| compound | space group | theory | absorption cross section per unit volume of a small sphere in water from 400 to 700 nm [μm²/μm³] | absorption cross section per unit volume of a small sphere in water from 700 to 1350 nm [μm²/μm³] |
|---|---|---|---|---|
| ScZr2TiN4 | P2/m | DFT-r2SCAN | 48 | 2.3 |
| tetragonal BaCoZn2Ga intermetallic | P4/mmm | DFT-r2SCAN | 12 | 3.6 |
| WMo | Cmme | DFT-r2SCAN | 9.4 | 5.1 |
| La2Mg5Zn12 | R-3m | DFT-r2SCAN | 12 | 3.2 |
| Ag2InAl | Pmm2 | DFT-r2SCAN | 10 | 2.5 |
| cubic Ta3W intermetallic | Pm-3n | DFT-r2SCAN | 11 | 3.8 |
| orthorhombic BaMg4Pd intermetallic | Pmma | DFT-r2SCAN | 27 | 5.1 |
| tetragonal CaCo4Sn2Ge4 (calcium cobalt tin germanide) | I-42m | DFT-r2SCAN | 9.7 | 2.4 |
| tetragonal Mg4RhGa intermetallic | I4/mcm | DFT-r2SCAN | 21 | 4.2 |
| monoclinic SrPtAuSb2 (strontium platinum gold antimonide) | P21/m | DFT-r2SCAN | 19 | 7.5 |
| tetragonal BaCa2Mg2 intermetallic | P4/mbm | DFT-r2SCAN | 39 | 6.9 |
| La2RhAgZn | P21/m | DFT-r2SCAN | 18 | 5.9 |
| orthorhombic YGeSb | Cmcm | DFT-r2SCAN | 15 | 4.7 |
| PuTe2 | P4/nmm | r2SCAN+rVV10 | 19 | 7.8 |
| HfRhCuSn | F-43m | DFT-r2SCAN | 11 | 2.3 |
| monoclinic Ca2In3Si2 (calcium indium silicide) | C2/m | DFT-r2SCAN | 14 | 4.6 |
| tetragonal Hf2Pt3Cu intermetallic | P4mm | DFT-r2SCAN | 9.2 | 8.9 |
| Sc4Ir2Pd | R-3m | DFT-r2SCAN | 18 | 5.5 |
| monoclinic La2IrZn3 intermetallic | Cm | DFT-r2SCAN | 16 | 4.9 |
| hexagonal ScRhGe (scandium rhodium germanide) | P-62m | DFT-r2SCAN | 14 | 5.5 |
| rhombohedral Ag2Al5 intermetallic | R-3m | DFT-r2SCAN | 6.4 | 1.6 |
| CaAg4Ga2 | P42/mnm | DFT-r2SCAN | 22 | 3.8 |
| monoclinic Sc4GeAsS2 | P2/m | DFT-r2SCAN | 16 | 8.3 |
| monoclinic BaPtAuBi2 intermetallic | P21/m | r2SCAN+rVV10 | 18 | 6.8 |
| Pt2SnBi | Pmmn | DFT-r2SCAN | 17 | 3.2 |
| hexagonal Ba2In6Ga3 intermetallic | P-62m | DFT-r2SCAN | 11 | 3.1 |
| monoclinic Pd6CuAg2 intermetallic | C2/m | DFT-r2SCAN | 18 | 4.0 |
| monoclinic Y2Ga2Ge (yttrium gallium germanide) | C2/m | DFT-r2SCAN | 14 | 6.4 |
| orthorhombic Sr3Ag2Au3 intermetallic | Cmcm | DFT-r2SCAN | 35 | 7.1 |
| tetragonal Ti4CuGa5 intermetallic | P4/m | DFT-r2SCAN | 14 | 4.9 |
| tetragonal Sr2YPt4Zn3 intermetallic | P-4m2 | DFT-r2SCAN | 23 | 6.0 |
| orthorhombic Mg4PdPt5 intermetallic | Pmmm | DFT-r2SCAN | 19 | 4.9 |